DFT results

Q: What does hybrid DFT (HSE06) give for the zirconium niobium carbide Zr₄NbC₅ in I4/mmm?
A: The density of states within about 0.4 eV of the Fermi level is 0.166 states/eV per atom.

Q: What does hybrid DFT (HSE06) give for Hf₂Cr₃Ir intermetallic in P6₃/mmc?
A: The density of states within about 0.4 eV of the Fermi level is 0.666 states/eV per atom, the shear modulus (Hill average) is 57.05 GPa, the Young's modulus (Hill average) is 157.6 GPa, the elastic constant C11 is 292.7 GPa, the elastic constant C12 is 223.5 GPa and the elastic constant C13 is 154.2 GPa.

Q: What does DFT (PBEsol) give for Mn₂SnPb₃ intermetallic in Fmm2?
A: The density of states within about 0.4 eV of the Fermi level is 0.735 states/eV per atom, the spin polarisation near the Fermi level is -21.41 %, the largest spin moment on one atom is 2.919 μB and the energy of mixing from MnSn2 and MnPb2 in the I4/mcm structure is 22.27 meV/atom.

Task: estimate the hybrid DFT (HSE06) result for neutral V_Hf in MgHf₂Ga₉ intermetallic in P4/mmm (supercell size: 24 atoms).
Answer: density of states within about 0.4 eV of the Fermi level 0.345 states/eV per atom

Task: estimate the DFT (PBEsol) result for a neutral Al vacancy (site 1 of 4) in IrCu2Al9 in P4/mmm (48-atom cell).
Answer: density of states within about 0.4 eV of the Fermi level 0.338 states/eV per atom

Task: estimate the DFT (LDA) result for xifengite (Fe₅Si₃).
Answer: density of states within about 0.4 eV of the Fermi level 0.964 states/eV per atom, spin polarisation near the Fermi level -40.39 % and largest spin moment on one atom 1.731 μB
When it is measured, the ordered moment is 1.55 μB (D8_8 (Mn5Si3 type), for Fe, 0 K, 6g site).

Q: What does HLE17 give for Pd_Au (site 1 of 3) in lanthanum gold aluminum silicide La₂Au₄Al₃Si in P-4m2 (site fraction 1/16)?
A: The density of states within about 0.4 eV of the Fermi level is 0.984 states/eV per atom.

Q: What does DFT (PBEsol) give for ScHf₂Cu₉ intermetallic in C2/m?
A: The density of states within about 0.4 eV of the Fermi level is 0.803 states/eV per atom.

Q: What does GFN1-xTB (tight binding) give for CGe₁₀Si₅ in Pm?
A: The density of states within about 0.4 eV of the Fermi level is 0.123 states/eV per atom.

Q: What does HSE12 give for Cd_Mg (site 1 of 3) in Mg₃Zr₂Ga₃ intermetallic in Pmmm (site fraction 1/12)?
A: The density of states within about 0.4 eV of the Fermi level is 0.263 states/eV per atom.

Q: What does DFT (r2SCAN) give for Se_S in palladium indium sulfide Pd₃In₂S₂ in R-3m (site fraction 1/8)?
A: The density of states within about 0.4 eV of the Fermi level is 0.416 states/eV per atom.

Q: What does DFT (PBEsol) give for neutral V_N in strontium platinum gold nitride Sr₂PtAuN in P4/mmm (supercell size: 30 atoms)?
A: The density of states within about 0.4 eV of the Fermi level is 0.466 states/eV per atom.